Simulation summary

Crystal, System, Functional, Remark, Distance of closest approach (at 1 eV) [Å], Distance of closest approach (at 3 eV) [Å], Distance of closest approach (at 10 eV) [Å], Distance of closest approach (at 30 eV) [Å], Distance of closest approach (at 100 eV) [Å], Distance of closest approach (at 300 eV) [Å]
an isolated pair of neutral As and Ir atoms, "lowest electronic state found, head-on collision, by centre-of-mass energy", scalar-relativistic ωB97M-V, "not checked against measurements; lacks spin-orbit coupling, which matters here", 1.722, 1.668, 1.548, 1.376, 1.143, 0.912